Calculated properties

formula; functional; interface energy [J/m²]
GaAs(110) contacted by PdCu3; r2SCAN; 0.89